DFT results

Calculations on a free-standing 1.21 nm diameter [2-1-10] nanowire of Ru [P63/mmc] (23 atoms per repeat, 300 K, current along the wire, by projection on atomic spheres) with r²SCAN (remark: magnetic here, unlike the bulk, perhaps spuriously; functionals differ widely on its moments; its moments gain little, and may vanish with more k-points) yield a relative contribution of under-coordinated atoms to the ballistic conductance of 67.0 %.
Calculations on an unsupported 2.32-nm-thick nanosheet with (100) faces, made of Cu [Fm$\bar{3}$m, #225] (13 atomic layers thick, [011] transport at 300 K, states projected onto atom-centered spheres) with r²SCAN yield a proportion of the total ballistic conductance G$_{bal}$ in atomic plane 7, counting from the top of 7.8 %.
Calculations on an unsupported 1.12-nm-thick nanosheet with (111) faces, made of RuAl intermetallic [Pm$\bar{3}$m, #221] (13 atomic layers, Al-terminated on both sides, ordered N adlayer of 6.5 atoms/nm² on the top surface, T = 300 K, transport along [10$\bar{1}$], projected onto atomic spheres) with r²SCAN (remark: the adsorbed layer is unstable against desorbing as molecules) yield a ballistic conductance projected onto layer 12 from the top (Ru), normalised to the total of 19.5 % and a ballistic conductance projected onto layer 13 from the top (Al), normalised to the total of 1.7 %.
With r²SCAN, we obtain for an unsupported 0.62-nm-thick nanosheet with (110) faces, made of cobalt silicide CoSi [P2$_{1}$3, #198] (12 atomic layers thick, Si termination on both surfaces, each cut 0.58 Å above the underlying Co/Si plane, T = 300 K, I ∥ [001], atomic-sphere projection) (remark: magnetic here, unlike the bulk, perhaps spuriously; functionals differ widely on its moments) a ballistic conductance projected onto layer 1 from the top (Si), normalised to the total of 3.8 %, a proportion of the total ballistic conductance G$_{bal}$ on the Co and Si atoms of plane 2 from the top of 17.3 %, a ballistic conductance projected onto layer 3 from the top (Co), normalised to the total of 5.8 %, a ballistic conductance projected onto layer 4 from the top (Co), normalised to the total of 10.3 %, a proportion of the total ballistic conductance G$_{bal}$ on the Co and Si atoms of plane 5 from the top of 9.8 % and a ballistic conductance projected onto layer 6 from the top (Si), normalised to the total of 1.2 %.
Calculations on an unsupported 1.84-nm-thick nanosheet with (111) faces, made of cobalt silicide CoSi$_{2}$ [Fm$\bar{3}$m, #225] (conduction along [10$\bar{1}$] at 300 K, partitioned by atomic-sphere projection weights, slab of 18 atomic layers cleaved to leave Si 0.77 Å above the underlying Co plane on each face, ordered array of 8.2 N adatoms per nm² on the upper face) with r²SCAN (remark: the adsorbed layer is unstable against desorbing as molecules) yield a ballistic conductance projected onto layer 12 from the top (Si), normalised to the total of 1.8 %, a ballistic conductance projected onto layer 13 from the top (Si), normalised to the total of 2.0 %, a ballistic conductance projected onto layer 14 from the top (Co), normalised to the total of 14.1 %, a ballistic conductance projected onto layer 15 from the top (Si), normalised to the total of 1.9 %, a ballistic conductance projected onto layer 16 from the top (Si), normalised to the total of 2.3 % and a ballistic conductance projected onto layer 17 from the top (Co), normalised to the total of 17.6 %.